Computed values

r²SCAN+rVV10//rev-vdW-DF2 gives the dissociation of adsorbed RuF5 into adsorbed RuF4 and F on C2H5-precovered Ru(0001) (4.9 C2H5 per nm²) (periodic surface cell of 1.02 square nanometres) (remark: the same calculation in rev-vdW-DF2 missed its lab check on clean surfaces' barriers; the layer has a lower arrangement that the search missed; the search may have missed a lower arrangement of the layer; any barrier to entering the layer is left out; further bonds break past the saddle) a transition-state energy relative to the gas-phase reactant of -4.46 eV.